Computed values

crystal	system	functional	remark	nuclear quadrupole coupling constant C_Q of ¹⁷O [MHz]
low-density amorphous InGaZnO₄ (4.75 g/cm³)	O atom (bonded to 1 In and 2 Ga; 2.70 Å from the defect) at an O vacancy (charge 0; the missing O was bonded to 2 Ga and 1 Zn; nearest metals Zn at 1.3 Å, Ga at 1.6 Å, Ga at 1.7 Å, Ga at 3.5 Å and In at 3.8 Å)	LAK on r2SCAN geometries	such values missed their lab check; a learned potential made the glass	4.60